r2SCAN meta-GGA gives an In atom (bonded to 5 O; 3.62 Å from the defect) at interstitial H (charge +1; as a hydroxyl; nearest metals In at 2.7 Å, In at 2.7 Å, Ga at 2.9 Å, In at 3.6 Å and Ga at 4.0 Å) in underdense amorphous InGaZnO4 of density 5.53 g/cm³ (remark: such values missed their lab check, which had only other elements; a learned potential made the glass) an indium-115 quadrupolar coupling C_Q of 157 MHz and a quadrupolar asymmetry of 0.77.
HSE06 on r2SCAN geometries gives an In atom (bonded to 6 O; 2.72 Å from the defect) at interstitial H (charge -1; as a hydroxyl; nearest metals Zn at 2.5 Å, Zn at 2.6 Å, In at 2.7 Å, In at 2.9 Å and Zn at 2.9 Å) in amorphous oxide with a metal composition of In:Ga:Zn = 2:1:3 (remark: such values missed their lab check, which had only other elements; a learned potential made the glass; it may ionize in a larger cell; metals trap two of the electrons, and in HSE06 such forms are almost never as stable as charge +1) an indium-115 quadrupolar coupling C_Q of -234 MHz.
LAK on r2SCAN geometries predicts that an In atom (with a share of the trapped electrons; neighbours O at 2.13, 2.14, 2.25 and 2.31 Å; nearest metal In at 3.00 Å; 4.82 Å from the defect) at an O vacancy holding one H (charge -1; as H on metal; the missing O was bonded to 2 In and 2 Zn; nearest metals Zn at 1.9 Å, Zn at 2.0 Å, In at 2.2 Å, In at 2.4 Å and Zn at 3.3 Å) in In-Zn-O in the amorphous phase (In:Zn at. ratio 1:2) (remark: such values missed their lab check, which had only other elements; a learned potential made the glass; it may ionize in a larger cell; metals trap two of the electrons, and in HSE06 such forms are almost never as stable as charge +1) has an indium-115 quadrupolar coupling C_Q of 255 MHz and a quadrupolar asymmetry of 0.51.
HSE06 on r2SCAN geometries gives an In atom (bonded to 6 O; 2.77 Å from the defect) at interstitial H (charge -1; as a hydroxyl; nearest metals Zn at 2.3 Å, In at 2.6 Å, In at 2.8 Å, Zn at 2.9 Å and In at 2.9 Å) in amorphous oxide with a metal composition of In:Ga:Zn = 5:1:6 (remark: such values missed their lab check, which had only other elements; a learned potential made the glass; it may ionize in a larger cell; metals trap two of the electrons, and in HSE06 such forms are almost never as stable as charge +1) an indium-115 quadrupolar coupling C_Q of 251 MHz.
LAK on r2SCAN geometries predicts that an In atom (bonded to 5 O at 2.07 to 2.30 Å) in amorphous oxide with a metal composition of In:Ga:Zn = 4:2:3 (defect-free, quenched sample 5) (remark: such values missed their lab check, which had only other elements; a learned potential made the glass) has an indium-115 quadrupolar coupling C_Q of 300 MHz.
LAK on r2SCAN geometries predicts that an In atom (bonded to 5 O; 3.79 Å from the defect) at an O vacancy (charge +2; the missing O was bonded to 3 In and 1 Zn; nearest metals Zn at 1.9 Å, In at 1.9 Å, In at 2.6 Å, In at 2.9 Å and In at 3.0 Å) in amorphous oxide with a metal composition of In:Ga:Zn = 3:1:2 (remark: such values missed their lab check, which had only other elements; a learned potential made the glass) has an indium-115 quadrupolar coupling C_Q of -311 MHz.
r2SCAN meta-GGA gives an In atom (bonded to 5 O and 1 H; to 5 O without the defect; 1.96 Å from the defect) at interstitial H (charge -1; as H on metal; nearest metals Zn at 1.7 Å, In at 2.0 Å, Ga at 2.7 Å, In at 3.2 Å and In at 3.3 Å) in amorphous oxide with a metal composition of In:Ga:Zn = 2:1:1 (remark: such values missed their lab check, which had only other elements; a learned potential made the glass; usually not the lowest form at this charge) an indium-115 quadrupolar coupling C_Q of -94 MHz and a quadrupolar asymmetry of 0.65.
HSE06 on r2SCAN geometries predicts that an In atom (bonded to 6 O at 2.12 to 2.35 Å) in amorphous oxide with a metal composition of In:Ga:Zn = 3:1:1 (defect-free, quenched sample 1) (remark: such values missed their lab check, which had only other elements; a learned potential made the glass) has an indium-115 quadrupolar coupling C_Q of -126 MHz.
r2SCAN meta-GGA gives an In atom (bonded to 5 O at 2.04 to 2.16 Å) in amorphous In-Ga-Zn oxide (In:Ga:Zn = 5:1:3) (defect-free, quenched sample 2) (remark: such values missed their lab check, which had only other elements; a learned potential made the glass) an indium-115 quadrupolar coupling C_Q of 128 MHz and a quadrupolar asymmetry of 0.87.
LAK on r2SCAN geometries gives an In atom (bonded to 6 O at 2.07 to 2.29 Å) in amorphous oxide with a metal composition of In:Ga:Zn = 2:3:1 (defect-free, quenched sample 1) (remark: such values missed their lab check, which had only other elements; a learned potential made the glass) an indium-115 quadrupolar coupling C_Q of 94 MHz.
r2SCAN meta-GGA gives an In atom (bonded to 5 O; 3.99 Å from the defect) at interstitial H (charge +1; as a hydroxyl; nearest metals In at 2.5 Å, In at 2.5 Å, In at 2.7 Å, In at 2.8 Å and In at 2.9 Å) in glassy In2O3 (remark: such values missed their lab check, which had only other elements; a learned potential made the glass) an indium-115 quadrupolar coupling C_Q of -107 MHz and a quadrupolar asymmetry of 0.54.
r2SCAN meta-GGA gives an In atom (bonded to 6 O at 2.02 to 2.61 Å) in In-Ga-O in the amorphous phase (In:Ga at. ratio 1:1) (defect-free, quenched sample 3) (remark: such values missed their lab check, which had only other elements; a learned potential made the glass) an indium-115 quadrupolar coupling C_Q of -320 MHz and a quadrupolar asymmetry of 0.75.
r2SCAN meta-GGA predicts that an In atom (bonded to 5 O at 2.00 to 2.25 Å) in amorphous In-Ga oxide (In:Ga = 3:1) (defect-free, quenched sample 2) (remark: such values missed their lab check, which had only other elements; a learned potential made the glass) has an indium-115 quadrupolar coupling C_Q of -123 MHz and a quadrupolar asymmetry of 0.81.
r2SCAN meta-GGA predicts that an In atom (with a share of the trapped electrons; neighbours O at 2.16, 2.19, 2.22 and 2.28 Å; nearest metal Zn at 2.77 Å; 1.89 Å from the defect) at an O vacancy (charge 0; the missing O was bonded to 2 In and 2 Zn; nearest metals Zn at 1.5 Å, In at 1.9 Å, In at 2.4 Å, Zn at 2.6 Å and Zn at 3.0 Å) in In-Zn-O in the amorphous phase (In:Zn at. ratio 1:3) (remark: such values missed their lab check, which had only other elements; a learned potential made the glass; it may ionize in a larger cell; includes a lasting rearrangement of the glass) has an indium-115 quadrupolar coupling C_Q of 291 MHz and a quadrupolar asymmetry of 0.57.
HSE06 on r2SCAN geometries predicts that an In atom (bonded to 6 O at 2.16 to 2.52 Å) in amorphous In-Zn oxide (In:Zn = 1:5) (defect-free, quenched sample 1) (remark: such values missed their lab check, which had only other elements; a learned potential made the glass) has an indium-115 quadrupolar coupling C_Q of 222 MHz.
HSE06 on r2SCAN geometries gives an In atom (bonded to 5 O; 2.74 Å from the defect) at interstitial H (charge -1; as a hydroxyl; nearest metals Zn at 2.4 Å, Zn at 2.6 Å, Zn at 2.6 Å, Ga at 2.7 Å and In at 2.7 Å) in amorphous oxide with a metal composition of In:Ga:Zn = 1:1:4 (remark: such values missed their lab check, which had only other elements; a learned potential made the glass; the structure isn't a minimum in HSE06; it may ionize in a larger cell; metals trap two of the electrons, and in HSE06 such forms are almost never as stable as charge +1) an indium-115 quadrupolar coupling C_Q of -151 MHz.
HSE06 on r2SCAN geometries predicts that an In atom (neighbours O at 2.05, 2.19, 2.21, 2.31 and 2.49 Å; H at 1.84 Å; nearest metal In at 2.94 Å; 1.84 Å from the defect) at an O vacancy holding one H (charge -1; as H on metal; the missing O was bonded to 2 In and 2 Zn; nearest metals In at 2.2 Å, In at 2.2 Å, Zn at 2.5 Å, Zn at 2.9 Å and Zn at 3.0 Å) in amorphous oxide with a metal composition of In:Ga:Zn = 2:1:2 (remark: such values missed their lab check, which had only other elements; a learned potential made the glass; it may ionize in a larger cell; metals trap two of the electrons, and in HSE06 such forms are almost never as stable as charge +1; includes a lasting rearrangement of the glass) has an indium-115 quadrupolar coupling C_Q of -376 MHz and a quadrupolar asymmetry of 0.43.
LAK on r2SCAN geometries predicts that an In atom (bonded to 6 O; 3.79 Å from the defect) at an O vacancy holding one H (charge -1; as H on metal; the missing O was bonded to 3 In; nearest metals In at 2.1 Å, In at 2.2 Å, In at 2.3 Å, In at 2.6 Å and In at 3.6 Å) in amorphous oxide with a metal composition of In:Ga:Zn = 10:1:1 (remark: such values missed their lab check, which had only other elements; a learned potential made the glass; it may ionize in a larger cell; metals trap two of the electrons, and in HSE06 such forms are almost never as stable as charge +1) has an indium-115 quadrupolar coupling C_Q of -315 MHz.
HSE06 on r2SCAN geometries predicts that an In atom (with a share of the trapped electrons; neighbours O at 2.16, 2.23, 2.34 and 2.62 Å; nearest metal Zn at 2.73 Å; 3.13 Å from the defect) at interstitial H (charge -1; as a hydroxyl; nearest metals Zn at 2.4 Å, Ga at 2.6 Å, Ga at 2.7 Å, Zn at 3.0 Å and Ga at 3.0 Å) in amorphous oxide with a metal composition of In:Ga:Zn = 1:1:2 (remark: such values missed their lab check, which had only other elements; a learned potential made the glass; metals trap two of the electrons, and in HSE06 such forms are almost never as stable as charge +1) has an indium-115 quadrupolar coupling C_Q of -430 MHz and a quadrupolar asymmetry of 0.29.
HSE06 on r2SCAN geometries predicts that an In atom (bonded to 6 O; 4.00 Å from the defect) at interstitial H (charge -1; as H on metal; nearest metals Zn at 1.6 Å, In at 1.8 Å, In at 3.0 Å, Ga at 3.2 Å and In at 3.2 Å) in amorphous In-Ga-Zn oxide (In:Ga:Zn = 4:1:1) (remark: such values missed their lab check, which had only other elements; a learned potential made the glass; usually not the lowest form at this charge) has an indium-115 quadrupolar coupling C_Q of -104 MHz.
LAK on r2SCAN geometries predicts that an In atom (bonded to 6 O at 2.05 to 2.39 Å) in amorphous In-Ga-Zn oxide (In:Ga:Zn = 3:2:1) (defect-free, quenched sample 1) (remark: such values missed their lab check, which had only other elements; a learned potential made the glass) has an indium-115 quadrupolar coupling C_Q of -220 MHz.
HSE06 on r2SCAN geometries gives an In atom (with a share of the trapped electrons; neighbours O at 2.02, 2.12 and 2.19 Å; nearest metal Ga at 2.54 Å; 2.08 Å from the defect) at an O vacancy (charge 0; the missing O was bonded to 1 In and 2 Ga; nearest metals Ga at 1.4 Å, Ga at 2.0 Å, In at 2.1 Å, Ga at 3.4 Å and Ga at 3.4 Å) in In-Ga-O in the amorphous phase (In:Ga at. ratio 1:2) (remark: such values missed their lab check, which had only other elements; a learned potential made the glass) an indium-115 quadrupolar coupling C_Q of -502 MHz and a quadrupolar asymmetry of 0.16.
r2SCAN meta-GGA predicts that an In atom (bonded to 6 O; 2.86 Å from the defect) at interstitial H (charge -1; as a hydroxyl; nearest metals Zn at 2.3 Å, Zn at 2.5 Å, In at 2.7 Å, In at 2.9 Å and In at 2.9 Å) in In-Zn-O in the amorphous phase (In:Zn at. ratio 2:1) (remark: such values missed their lab check, which had only other elements; a learned potential made the glass; it may ionize in a larger cell; metals trap two of the electrons, and in HSE06 such forms are almost never as stable as charge +1; includes a lasting rearrangement of the glass) has an indium-115 quadrupolar coupling C_Q of -177 MHz and a quadrupolar asymmetry of 0.58.
HSE06 on r2SCAN geometries gives an In atom (bonded to 6 O; 3.18 Å from the defect) at interstitial H (charge -1; as a hydroxyl; nearest metals Zn at 2.1 Å, In at 2.5 Å, In at 2.5 Å, In at 2.6 Å and In at 3.2 Å) in In-Zn-O in the amorphous phase (In:Zn at. ratio 5:1) (remark: such values missed their lab check, which had only other elements; a learned potential made the glass; it may ionize in a larger cell; metals trap two of the electrons, and in HSE06 such forms are almost never as stable as charge +1) an indium-115 quadrupolar coupling C_Q of -140 MHz.